Simulation summary

compound  space group  case  method  remark  result
tetragonal LaPt₂Ge₂  -  cell and coordinates from the r²SCAN meta-GGA  r²SCAN + Boltzmann transport with a constant mean free path  not checked against measurements  orbital contribution to the transverse MR ratio (3-axis avg., B·λ = 100 T·nm) 2.1 %; orbital contribution to the transverse MR ratio (3-axis avg., B·λ = 1000 T·nm) 55 %; orbital Δρ_∥/ρ_0 averaged over three axes at Bℓ = 100 T·nm 0.61 %; orbital Δρ_∥/ρ_0 averaged over three axes at Bℓ = 1000 T·nm 12 %
rutile TiO2  -  (100) film clamped to the lattice of RuO2, space group Pnn2, the ideal rutile cell's axes  LDA  not checked against measurements; undoped rutile TiO2 comes out much too soft  avg. Ti polar shift ∥ a 0.000 angstrom; site-averaged Ti polar displacement δ_b 0.000 angstrom; c component of the average Ti polar displacement 0.150 angstrom
(0001) face of beta-Si₃N₄ carrying 6.0 NH₂ and 6.0 NH groups per square nanometer  -  etch step (*N)2(*NH)Ge(NH2) + HF(g) → (*N)2(*NH)GeF + NH3(g) (HF replacing NH2; Ge in place of the reacting Si atom), A_cell = 1.50 nm²  HSE06-D3(BJ)//r²SCAN+rVV10 with a ωB97M-V cluster correction  r2SCAN+rVV10 missed its lab check on barriers; a higher saddle may lie on the way; the saddle covers only a later part of the step; the saddle covers only part of the step  E(TS) − E(adsorbed products) 1.18 eV
silicon (Si)  Fd3̄m  ordered alloy formed by replacing 1 out of every 32 Si atoms with As, Si₃₁As (I4̄3m), uncharged cell, pure shear stress on (111) along [112̄], other stresses zero  HSE06 on r²SCAN geometries  on a coarse k-mesh that may miss the band edges  HOMO–LUMO gap at the maximum r2SCAN stress (zero if the dopant introduces carriers) 0.00 eV
amorphous mixed oxide of indium, gallium and zinc in the atomic proportions 2:2:1  -  O atom (bonded to 2 Ga and 1 Zn at 1.82 to 1.97 Å), defect-free, melt-quenched sample 2  HSE06 on r²SCAN geometries  such values missed their lab check; a learned potential made the glass  ¹⁷O quadrupolar coupling constant C_Q 5.42 MHz
monolayer of MoS2, then modified (S replaced by O: 2.9 per nm²)  -  recoil ejection of MoO from the surface, kick along the outward normal to the group MoO as a whole with ligands that it shared with its neighbours, which has 4 Mo-S, 1 Mo-O and 2 O-Mo bonds to the surface and whose Mo lies 1.66 Å below the highest atom, 1.40 nm² cell at 0 K, one trajectory after a recoil of 19.29 eV  r²SCAN molecular dynamics  -  strongest force attracting the MoO species back towards the surface 12.25 eV/Å; vertical displacement of MoO at maximum force 0.690 angstrom; emission angle θ with respect to the surface normal as the MoO₂ comes clear 27 degrees; E_∥ of MoO₂ as it clears the surface 0.29 eV; kinetic energy of MoO₂ in its center-of-mass frame as it clears the surface 1.27 eV; total kinetic energy of the slab atoms at the moment the MoO₂ comes clear 1.93 eV
a-InGaZnO₄ cooled at a rate of 3 × 10¹² K/s  -  O atom (bonded to 1 In and 2 Ga; 1.71 Å from the defect) at interstitial H (charge -1; as a hydroxyl; nearest metals Ga at 2.3 Å, Ga at 2.5 Å, In at 2.7 Å, In at 2.9 Å and Ga at 2.9 Å)  r²SCAN  not checked against measurements; a learned potential made the glass; it may ionize in a larger cell; metals trap two of the electrons, and in HSE06 such forms are almost never as stable as charge +1; includes a lasting rearrangement of the glass; without the cell's charged background, about 0.2 eV higher per unit of positive charge; with the core hole its sign may differ  initial-state O 1s core-level shift (CLS) from the mean O binding energy in the defect-free film 0.85 eV; O 1s binding energy shift in the initial-state approximation, relative to the same atom without the defect 0.24 eV
coherently strained 2 ML Re overlayer on Ru(0001)  -  -  RPBE  the added element's arrangement is assumed  work function Φ 4.96 eV